[r2SCAN+D3(BJ)] HfSnS2Se2 in P3m1: lattice parameter along the a axis = 3.716 Å, c-axis lattice parameter = 12.15 Å